rev-vdW-DF2 gives the reaction Me-amd* + HI* → HMe-amd* + I* on Rh(111) (HMe-amd: N,N'-dimethylacetamidine, Me-amd: N,N'-dimethylacetamidinate) (remark: not checked against measurements) a reaction energy for separately adsorbed reactants and products of -1.98 eV. optB88-vdW//rev-vdW-DF2 predicts that *Al(C2H5)2I → *Al(C2H5)2 + *I on theta-CuAl2(001) (Al-terminated) (remark: this method puts whole depositions too far uphill) has a reaction energy for separately adsorbed reactants and products of 0.30 eV. ωB97M-V//r2SCAN+rVV10 gives the reaction N-H* + N-SiH(NMe2)2* → (N)2SiH(NMe2)* + HNMe2 (later ligand exchange; following N-H* + SiH(NMe2)3 → N-SiH(NMe2)2* + HNMe2; the grafted Si is bonded to one NH of the surface) on β-Si3N4(0001) with 6.0 NH2 and 6.0 NH per nm² (1.50 nm² cell) (remark: not checked against measurements) a reaction energy to separated products at the most favorable site found of 0.86 eV. rev-vdW-DF2 predicts that the splitting of adsorbed CH3CH2CH3 into adsorbed CH3CH2CH2 and one hydrogen adatom on the nitrogen-terminated (10-11) plane of epsilon-phase TaN (remark: not checked against measurements) has a reaction energy for separately adsorbed reactants and products of -0.97 eV.